Simulation summary

Within HSE06 hybrid DFT, a complex of added F and an As dangling bond (back bonds to two Ga and one In) in the vicinity of the Al2O3–In0.5Ga0.5As(110) interface (in In0.5Ga0.5As, 1.0 Å from interface 2 (lower (110) face of In0.5Ga0.5As, against Al2O3)) (remark: one site in one model; the passivant doesn't stay bonded at the defect; the defect moves or rebonds away from this site; its depth differs with its charge; this method missed its lab check) is found to have an isotropic As-75 hyperfine coupling of the atom with the most spin (charge state -1) of 46.1 MHz.

Within r2SCAN meta-GGA, Mn at the Σ5 (001) twist grain boundary in fcc Ir (one solute atom per 0.74 nm²) (remark: not checked against measurements) is found to have a free-surface segregation energy from a substitutional site in bulk Ir (negative if bound) (solute at its most stable site on either fracture surface) of -0.39 eV.